Computed values

180°-twisted heterobilayer of PtS2 atop HfS2 with the stacking sequence AbC BaC, stacking sequence read from the bottom up, capital letters denote anions, lattice-matched by strain by HSE06-D3(BJ) on r2SCAN+rVV10 geometries (remark: not checked against measurements; sensitive to the layer spacing, which this method didn't relax) -> energy relative to AbC AcB stacking 9.39 meV per unit cell
thermal ALD of Ru on Ru(0001) from Ru(CH2CHCH2)2(cod), then O2, then CH3OH, doses: 10 Pa for 2 s then 100 Pa for 10 s then 100 Pa for 10 s, with 5 s purges, cod: 1,5-cyclooctadiene by a mean-field microkinetic model on r2SCAN+rVV10//rev-vdW-DF2 (worse than guessing on published processes) (remark: this model missed its lab check; the model has no sink for the precursor's carbon, so any that stays limits growth; no growth of Ru; that may be false, as this functional puts deposition too far uphill) -> net Ru growth per cycle (200 °C) 0.12 atoms/nm²
reaction CHC(CF3)O* + O* → CC(CF3)O* + OH* on the Rh(111) surface by rev-vdW-DF2 (remark: not checked against measurements) -> reaction energy (each species adsorbed separately) 0.24 eV
reaction SiH(OH)2-SiH3 + HF2⁻ (Si-Si cleavage, aqueous, Si cluster model), 1 M etchant, 3 more waters treated explicitly, associative channel by DLPNO-CCSD(T)/CBS//B3LYP-D4 plus ωB97M-V/SMD solvation (remark: this method missed its lab check) -> Gibbs energy barrier at 25 °C (largest rise from the reactants or any minimum reached first) 58.4 kJ/mol, log10 of the Eyring rate per bond in s⁻¹ (25 °C, 1 mol/L of etchant) 2.6
a-SiO2 with an OH site density of 4.1 sites/nm², p-toluidine adsorbed, cell footprint 1.45 nm² by ωB97M-V//r2SCAN+rVV10 (remark: not checked against measurements; one patch of a glass that a learned potential made; the slab has a lower form) -> molecular adsorption energy (negative if bound) -1.18 eV
gas-phase dissociation MoMe5⁻ → MoMe4 + CH3⁻ by ωB97M-V//ωB97X-D3(BJ) (remark: not checked against measurements) -> dissociation energy at 0 K 2.46 eV
oxidative addition RhCl(CO)2(g) + SiH2Cl2(g) → RhH(SiHCl2)Cl(CO)2(g) by ωB97M-V//ωB97X-D3(BJ) (remark: this method missed its lab check on transition metals' reaction enthalpies) -> reaction enthalpy at 298 K -96.2 kJ/mol, Gibbs energy of reaction at 100 °C and 1 bar -32.8 kJ/mol, Gibbs energy of reaction at 200 °C and 1 bar -14.9 kJ/mol, Gibbs energy of reaction at 300 °C and 1 bar 2.9 kJ/mol, Gibbs energy of reaction at 400 °C and 1 bar 20.7 kJ/mol
molybdenum phosphide (P-6m2), unsupported (0001) film with a thickness of 1.11 nm, made, 7 atomic layers, Mo-terminated on both sides, ordered F adlayer of 5.5 atoms/nm² on the top surface, T = 300 K, transport along [11-20] by RPBE on rescaled r2SCAN geometries (remark: not checked against measurements; functionals differ widely on its moments) -> ballistic conductance per width 7.92 G₀/nm, ballistic conductance per cross-sectional area 0.548 ×10¹⁵ S/m², ratio to the bulk's ballistic conductance per area 0.907, ratio to the bulk's conductivity (at the same constant relaxation time) 0.371, ratio to the clean film's ballistic conductance (along the same crystal direction) 0.858
Al_ad on Al/Zr-terminated L1_2-Al3Zr(111), bulk-terminated surface by PBEsol + transition-state theory with r2SCAN vibrations (remark: the same calculation in r2SCAN missed its lab check on pure metals' adatoms) -> log10 of the defect's own diffusion coefficient in cm²/s at 300 °C -4.5, log10 of the surface mass-transport diffusivity δD in cm³/s at 100 °C (stoichiometric crystal) -27.2, log10 of the surface mass-transport diffusivity δD in cm³/s at 300 °C (stoichiometric crystal) -21.0, log10 of the surface mass-transport diffusivity δD in cm³/s at 400 °C (stoichiometric crystal) -19.3
V_OH defect (one H inside an O vacancy) in a-In-Ga-Zn-O with In:Ga:Zn = 2:1:3, q = +1, d(H–Zn) = 1.67 Å, d(H–In) = 1.91 Å, d_min(H···O) = 2.94 Å by r²SCAN (remark: a learned potential made the glass; this method's wavenumbers just missed their lab check) -> highest harmonic wavenumber of H 1444 cm-1, Bader charge of H -0.43 e
transition state of the gas-phase ligand exchange Pt(MeCp)(CH3)3 + AlH(CH3)2 → PtH(MeCp)(CH3)2 + Al(CH3)3, step 1 of the 2-step singlet mechanism by ωB97X-D3(BJ) -> Pt-C distance (bond that the reaction breaks) 2.09 Å, Pt-C Mayer bond order (bond that the reaction breaks) 0.83, Al-H distance (bond that the reaction breaks) 1.60 Å, Al-H Mayer bond order (bond that the reaction breaks) 0.77, Pt-H distance (bond that the reaction forms) 2.38 Å, Pt-H Mayer bond order (bond that the reaction forms) 0.12
gaseous GeS⁺, doublet, cation of: germanium monosulfide by ωB97X-D3(BJ) -> Ge-S distance 2.148 Å
amorphous oxide with a metal composition of In:Ga:Zn = 1:3:6, O atom (bonded to 1 Ga and 3 Zn; 2.69 Å from the defect) at an O vacancy holding one H (charge +1; as H on metal; the missing O was bonded to 1 In, 2 Ga and 1 Zn; nearest metals Ga at 1.8 Å, Zn at 1.9 Å, In at 2.6 Å, Ga at 2.9 Å and Ga at 3.3 Å) by LAK on r2SCAN geometries (remark: such values missed their lab check; a learned potential made the glass; includes a lasting rearrangement of the glass) -> quadrupole coupling C_Q of ¹⁷O -2.43 MHz
freestanding 2H-WSe2 monolayer with one W vacancy by HSE06 (remark: the spin is unsure; may be a broken-symmetry spin state; such sites, shapes and spins missed their lab check) -> net spin moment (charge -2) 0.0 μB
titanium (P6_3/mmc), random distribution of Si on the Ti sublattice, defect-to-lattice-site ratio 12.0:100 by PBEsol -> typical distance from Si to the nearest Si 2.99 Å, typical distance from Si to the nearest Ti 2.66 Å, typical distance from Ti to the nearest Ti 2.73 Å
O-vacancy defect near the interface between GeO2 and Ge(001), 2-coordinated site (all Ge) in amorphous GeO2, 0.1 Å away from interface 2 by HSE06 (remark: one site in one model; this method missed its lab check) -> isotropic Ge-73 hyperfine coupling of the atom with the most spin (charge state -1) -658.3 MHz
Ta in place of Al at the 180° domain wall on (11-20) in wurtzite AlN, the armchair inversion boundary, charge +2, one defect per 107 Å² of wall by PBEsol on r2SCAN+rVV10 geometries (remark: not checked against measurements; uncorrected for its images' field, which can attract the wall) -> binding energy to the wall (positive if they attract) 0.039 eV, size of its energy difference between the two domains 0.000 eV
reaction MoOCl4(g) + 3 SiH4(g) → Mo(s) + 2 SiCl2(g) + SiH3OH(g) + 4 H2(g) by rev-vdW-DF2 (remark: this method missed its lab check, putting depositions too far uphill) -> electronic reaction energy -0.24 eV, reaction free energy with each gas at 1 bar (200 °C) -2.32 eV, reaction free energy with each gas at 1 bar (300 °C) -2.73 eV, reaction free energy with each gas at 1 bar (400 °C) -3.15 eV
gas-phase reaction Al(CH3)2Cl + CH3OH → Al(CH3O)(CH3)2 + HCl by collision-limit rate theory on CCSD(T)//ωB97X-D3(BJ) (remark: the same calculation in ωB97M-V missed its lab check on rates; no saddle was found, and the real rate may be far lower) -> log10 of an upper bound on the rate constant in cm³ molecule⁻¹ s⁻¹ (100 °C, high-pressure limit) -13.9, log10 of an upper bound on the rate constant in cm³ molecule⁻¹ s⁻¹ (200 °C, high-pressure limit) -13.1, log10 of an upper bound on the rate constant in cm³ molecule⁻¹ s⁻¹ (300 °C, high-pressure limit) -12.6, log10 of an upper bound on the rate constant in cm³ molecule⁻¹ s⁻¹ (400 °C, high-pressure limit) -12.2
Ge(100)-(2×1), with one H on each dimer atom, band of the antisymmetric C-H stretch of CH3 bonded to C (6 modes per cell) at the reacting site after the step Ge-H* + Hf(NEtMe)4 → Ge-Hf(NEtMe)3* + HNEtMe, 1.3 nm² cell by PBEsol (remark: the product may have lower forms) -> harmonic wavenumber (intensity-weighted mean) 3031 cm-1
amorphous oxide with a metal composition of In:Ga:Zn = 2:1:2, Ga atom (bonded to 4 O; 3.35 Å from the defect) at interstitial H (charge -1; as H on metal; nearest metals Zn at 1.6 Å, Zn at 1.7 Å, Ga at 2.8 Å, Zn at 3.3 Å and Ga at 3.3 Å) by r²SCAN (remark: not checked against measurements; a learned potential made the glass; usually not the lowest form at this charge; without the cell's charged background, about 0.2 eV higher per unit of positive charge; with the core hole its sign may differ) -> initial-state Ga 1s binding-energy shift (relative to its element's mean in the defect-free film) -0.07 eV, initial-state Ga 1s binding-energy shift (relative to the same atom without the defect) 0.02 eV
amorphous oxide of Ga and Zn in the atomic ratio 1:1, O atom (bonded to 1 Ga and 2 Zn; 3.73 Å from the defect) at interstitial H (charge -1; as a hydroxyl; nearest metals Ga at 2.2 Å, Ga at 2.4 Å, Zn at 2.4 Å, Zn at 2.6 Å and Zn at 2.7 Å) by LAK on r2SCAN geometries (remark: such values missed their lab check; a learned potential made the glass; metals trap two of the electrons, and in HSE06 such forms are almost never as stable as charge +1; includes a lasting rearrangement of the glass) -> quadrupole coupling C_Q of ¹⁷O 4.46 MHz
reaction SeOF3(g) + e⁻ → SeOF2(g) + F⁻(g) by r2SCAN-D4//ωB97X-D3(BJ) (remark: not checked against measurements) -> thermochemical threshold energy at 0 K -2.13 eV
silicon carbide (P6_3mc), C substituting for Si at the (0001) single Shockley-type stacking fault, (3,1) in Zhdanov notation,, 4H, Zhdanov notation read toward the Si face, charge state 0, relative to the same defect on the bulk cubic site by r2SCAN (VASP) (remark: not checked against measurements) -> site energy (0.9 Å from the fault's middle towards the anion face, in cubic stacking) 0.017 eV, site energy (1.6 Å from the fault's middle towards the cation face, in hexagonal stacking) 0.050 eV, site energy (3.5 Å from the fault's middle towards the anion face, in cubic stacking) -0.009 eV, site energy (4.1 Å from the fault's middle towards the cation face, in hexagonal stacking) 0.027 eV, site energy (14.2 Å from the fault's middle towards the cation face, in hexagonal stacking) 0.043 eV